Simulation summary

| crystal | symmetry | system | functional | remark | result |
|---|---|---|---|---|---|
| SmAuGe | P63mc | - | r2SCAN | - | cell volume per atom 21.9 A^3/atom |
| Zr2CoCuSn2 | I-42d, no. 122 | (001) slab, no spin | r2SCAN | may be polar | surface energy σ 1.88 J m⁻² |
| ScAsTe | Pnma, no. 62 | - | r2SCAN | - | shear modulus 47 GPa; Young's modulus (Y) 117 GPa |
| KCuHfS3 | Cmcm, no. 63 | (010) slab | r2SCAN | - | VBM depth below vacuum 1.99 eV |
| BiO2 | C2/c, no. 15 | - | r2SCAN | - | optical dielectric constant calculated with r2SCAN 6.29 |
| Ga2TiO5 | Pnnm, no. 58 | - | HSE06 | - | calculated electronic band gap 5.15 eV |
| La2Ni2In | P4/mbm, no. 127 | - | r²SCAN+rVV10 | - | elongation of the equilibrium crystal habit 1; Wulff shape flatness 1.034; dominant facet family's share of the equilibrium crystal shape (ECS) area 47 %; surface energy weighted by Wulff facet area fractions 1.14 J m⁻²; formation energy of a 5 nm nanoparticle -0.232 eV per atom; degree of sphericity of the equilibrium crystal habit 0.95 |
| RbCoNiAl9 | P-6m2, no. 187 | (11-20) slab, no spin | r2SCAN | - | vacuum work function 3.90 eV |
| Hg7Cd8OsTe8S8 | P1 | - | r²SCAN+rVV10 | - | cell volume per atom 29.0 A^3/atom |
| MgO | Fm-3m | element: O | r²SCAN+U | - | surface oxygen vacancy formation energy 6.80 eV |
| Na2BrCl | R-3m | - | r2SCAN | - | net spin moment 0.00 Bohr magnetons per atom |
| Cu2MgGeSe4 | I-42m, no. 121 | - | DD-r²SCANH with spin-orbit coupling | - | energy by which the lowest direct gap exceeds the band gap with the DD-r2SCANH functional 0.00 eV |